Calculations on the reaction ZrCl4 → ZrCl3* + Cl* (dissociative adsorption) on bare siloxane-terminated α-quartz SiO₂(0001) (cell area 1.44 nm²) with r2SCAN+rVV10 (remark: so low a frequency is only rough) yield a lower bound on the imaginary frequency of the transition state of 62 cm^-1.

Calculations on the 3C polytype of SiC (F-43m) with zinc substituting for 3.12% of the carbon at a dopant density of 1.5×10²¹ cm⁻³ (without spin-orbit coupling, periodic arrangement of neutral dopant atoms, undoped bulk r2SCAN cell dimensions) with HSE06 on r2SCAN geometries (remark: not checked against measurements) yield a shift upon doping of the lowest component of the split minority-spin CBM of -0.039 eV, a minority-spin spectral weight of the lowest CBM sublevel of 30 %, a dopant-induced shift ΔE of the second-lowest sublevel of the minority-spin conduction-band edge of 0.175 eV and a spectral weight of the 2nd-lowest sublevel of the split CB edge for minority spin of 65 %.

Calculations on an O atom (bonded to 4 Zn; 3.40 Å from the defect) at interstitial H (charge -1; as a hydroxyl; nearest metals Zn at 2.3 Å, Zn at 2.7 Å, Zn at 2.7 Å, Ga at 2.8 Å and In at 2.8 Å) in amorphous oxide with a metal composition of In:Ga:Zn = 1:1:4 with HSE06 on r2SCAN geometries (remark: such values missed their lab check; a learned potential made the glass; metals trap two of the electrons, and in HSE06 such forms are almost never as stable as charge +1; includes a lasting rearrangement of the glass) yield a NQCC C_Q for ¹⁷O of 2.05 MHz.

With DFT-r2SCAN, we obtain for a Ga atom (bonded to 4 O; 3.10 Å from the defect) at an O vacancy (charge +2; the missing O was bonded to 2 Ga and 1 Zn; nearest metals Ga at 2.5 Å, Zn at 2.7 Å, Ga at 2.7 Å, Ga at 2.9 Å and Ga at 3.1 Å) in amorphous In-Ga-Zn oxide (In:Ga:Zn = 1:2:1) (remark: not checked against measurements; a learned potential made the glass; without the cell's charged background, about 0.2 eV higher per unit of positive charge; with the core hole its sign may differ) an initial-state Ga 1s core-level binding energy shift relative to the Ga average in the defect-free film of 0.00 eV and a change in the atom's initial-state Ga 1s binding energy on introducing the defect of 0.19 eV.

Calculations on the reaction RhCl(PF₃)₂* + Al* → Rh(PF₃)₂* + AlCl* on the Rh(100) surface with harmonic transition-state theory on rev-vdW-DF2 (remark: this method missed its lab check on barriers; a ligand is bound by another atom than usual; the barrier may be far too high, as the path may not begin at the reactant's lowest pose) yield a 300 °C reverse rate constant per site at unit coverages, log10(k/s⁻¹) of 4.6.

Calculations on an O atom (neighbours Ga at 1.82 Å (which has 4 O), Ga at 1.89 Å (4 O), Ga at 1.91 Å (4 O); 2.5 Å from the defect) at an O vacancy (charge +2; the missing O was bonded to 2 Ga and 2 Zn; nearest metals Zn at 2.1 Å, Ga at 2.2 Å, Ga at 2.5 Å, Zn at 2.6 Å and Zn at 3.1 Å) in Ga-Zn-O in the amorphous phase (Ga:Zn at. ratio 1:2) with LAK on r2SCAN geometries (remark: such values missed their lab check; a learned potential made the glass; includes a lasting rearrangement of the glass) yield a NQCC C_Q for ¹⁷O of 5.98 MHz and a quadrupolar asymmetry parameter ηQ of 0.28.

With PBEsol on rescaled r2SCAN geometries, we obtain for C trapped at a vacancy of Pd in Pd₂Si in No. 189 (energetically preferred site on the Pd sublattice) (remark: not checked against measurements) a log10 of the vacancy concentration per host atom required to trap 50% of the C at 100 °C of -3.2, a log10 of the vacancy concentration per host atom required to trap 50% of the C at 400 °C of -2.2 and a log10 of the vacancy concentration per host atom required to trap 50% of the C at 800 °C of -1.8.

With r2SCAN molecular dynamics, we obtain for a recoiling Se atom in WSe2 (2H polytype, bonded to 3 W, 150-atom cell at 0 K, at r2SCAN+rVV10's lattice, kicked along [-1 0.24 0.76 0.03], 38° from pointing at a bonded neighbour, on a line that passes 1.0 Å from the Se atom 3.1 Å ahead) (remark: not checked against measurements; from the kinematics of one head-on collision with a free atom) a threshold H ion energy for any lasting displacement damage of 522 eV, a threshold He ion energy for any lasting displacement damage of 142 eV, a threshold B ion energy for any lasting displacement damage of 61.4 eV, a threshold F ion energy for any lasting displacement damage of 41.6 eV, a threshold Ar ion energy for any lasting displacement damage of 29.1 eV and a threshold As ion energy for any lasting displacement damage of 26.0 eV.